First-principles data

At the r2SCAN meta-GGA level, the O_S defect (next to 1 Cd and 3 Mo) in CdMo6S8 (R-3) (1-in-16 replacement) shows a substitution energy of -0.88 eV. At the SOGGA level, Cu substituting for Mg in MgLa2MnO6 (R-3) (1 in 4) (remark: doubtful: it includes the strain energy of another functional's geometry) shows a substitution energy of 4.79 eV. According to HSE06 hybrid DFT, the In_Ga defect in GaNi6W (P4/mmm) (1-in-4 replacement) has a substitution energy of 0.89 eV. According to DFT (PBEsol), Zn substituting for Cu (4-fold site) in Ba2Cu3O5 (C2/m) (1 in 15) has a substitution energy of -0.89 eV. According to r2SCAN+D4+SOC, Ag substituting for Zn in defect chalcopyrite ZnGa2Se4 (I-4) (1 in 5) (remark: doubtful: it includes the strain energy of another functional's geometry) has a substitution energy of 2.16 eV. According to PET-OMAD-S (machine-learned potential), the As_P defect in BaP2V2 (I4/mmm) (1-in-10 replacement) has a substitution energy of 0.51 eV. At the BEEF-vdW level, the Tl_Ga defect in Al3As6GaIn2 (P1) (1-in-4 replacement) (remark: doubtful: it includes the strain energy of another functional's geometry) shows a substitution energy of 1.14 eV. According to HSE06 hybrid DFT, the Mg_V defect in vanadium aluminium carbide MAX phase (P6_3/mmc) (1-in-16 replacement) has a substitution energy of 2.15 eV. According to rVV10, the Br_Se defect (site 2 of 5) in Pt5SSe5Te4 (P3m1) (1-in-15 replacement) has a substitution energy of 0.15 eV. According to PET-OMat-S (machine-learned potential), the Rb_Sr defect in strontium dialuminate (C2/c) (1-in-4 replacement) has a substitution energy of 4.10 eV. According to r2SCAN meta-GGA, Ge substituting for As in La5In2As (I4/mcm) (1 in 4) has a substitution energy of 1.02 eV. According to HSE06+D3(BJ), the Sb_S defect in Hf3SSe3Te2 (P3m1) (1-in-4 replacement) has a substitution energy of 3.14 eV. At the r2SCAN+D3(BJ)-ATM level, the Br_S defect (site 2 of 6) in Hg2S6TeZn5 (R3m) (1-in-18 replacement) (remark: doubtful: it includes the strain energy of another functional's geometry) shows a substitution energy of 0.45 eV. According to DFT (PBEsol), the Sn_Si defect in CSc3Si (Pm-3m) (1-in-8 replacement) has a substitution energy of -0.57 eV. According to r2SCAN meta-GGA, the P_As defect in AsHfRh (Pnma) (1-in-8 replacement) has a substitution energy of -0.76 eV. At the r2SCAN meta-GGA level, the Sc_Gd defect in GdLa3O (Cmmm) (1-in-6 replacement) shows a substitution energy of 0.02 eV. According to r2SCAN meta-GGA, the C_Si defect (site 9 of 10) in GeSi10Sn (P3m1) (1-in-40 replacement) has a substitution energy of 2.25 eV. According to SevenNet-0 (machine-learned potential), the Hf_Sc defect in C15 Al2Sc (1-in-8 replacement) has a substitution energy of 0.14 eV. According to r2SCAN meta-GGA, the Pb_Sr defect in rock salt strontia (Fm-3m) (1-in-16 replacement) has a substitution energy of 3.65 eV. According to r2SCAN meta-GGA, the Lu_Y defect in CoO14S2Te2Y2 (P-1) (1-in-4 replacement) has a substitution energy of 0.34 eV. According to DFT (PBEsol), the Tl_Al defect in beta-Mn-type Al2CMo3 (1-in-8 replacement) has a substitution energy of 1.89 eV. At the DFT-LDA level, the Hg_Al defect in AlAuS2 (Ibam) (1-in-8 replacement) (remark: doubtful: it includes the strain energy of another functional's geometry) shows a substitution energy of 2.95 eV. According to SOGGA, the Ni_Ru defect in Al2RuSc3 (P4/mmm) (1-in-4 replacement) (remark: doubtful) has a substitution energy of 0.40 eV. At the HSE06 hybrid DFT level, the La_Ba defect (10-fold site) in barium iridium trioxide (C2/c) (1-in-6 replacement) (remark: doubtful: it includes the strain energy of another functional's geometry) shows a substitution energy of -2.39 eV. At the vdW-DF-cx level, the Sc_Lu defect in lutetium vanadate (C2/c) (1-in-4 replacement) (remark: doubtful: it includes the strain energy of another functional's geometry) shows a substitution energy of 0.52 eV. According to DFT (PBEsol), Mn substituting for V in VIn2AlO6 (R3) (1 in 4) has a substitution energy of 1.42 eV. At the r2SCAN meta-GGA level, the Pb_Ga defect (site 3 of 5) in Ga5Rh3 (P-1) (1-in-20 replacement) shows a substitution energy of 2.04 eV. At the r2SCAN meta-GGA level, the Ta_Sc defect in Mn4ScTi (F-43m) (1-in-4 replacement) (remark: doubtful) shows a substitution energy of -0.49 eV. At the MACE-MPA-0 (machine-learned potential) level, the Pd_Au defect in AuPtTi6 (Pm-3) (1-in-4 replacement) shows a substitution energy of -0.01 eV. At the r2SCAN+rVV10 level, the Be_Co defect in Co2Si2Zr (I4/mmm) (1-in-10 replacement) shows a substitution energy of 0.89 eV. At the r2SCAN meta-GGA level, Au substituting for Zn in Ti3WZn2 (P4/mmm) (1 in 8) shows a substitution energy of -0.45 eV. At the DFT (PBEsol) level, the Ga_Al defect (next to 10 Al and 3 Co) in Al5Co2 (P6_3/mmc) (1-in-20 replacement) shows a substitution energy of 0.21 eV.